MACE-MPA-0 (machine-learned potential) run on In4AlP4Sb (Cm) finished: volume = 26.9 Å³/atom